| compound | space group | system | theory | frequency at which the normalised accumulated lattice thermal conductivity reaches 50% [1/cm] | frequency at which the normalised accumulated lattice thermal conductivity reaches 90% [1/cm] |
|---|---|---|---|---|---|
| V2Si2O7 | Fd-3m | at 300 K | r2SCAN+U | 145 | 603 |
| tetragonal Ba2Sc2O5 | No. 123 | calculated at 300 K | DFT (r2SCAN) | 87 | 361 |
| monoclinic BaMnSi2S6 | No. 15 | calculated at 600 K | DFT (r2SCAN) | 48 | 412 |
| monoclinic ScPSe4 | No. 12 | calculated at 600 K | r2SCAN+rVV10 | 35 | 130 |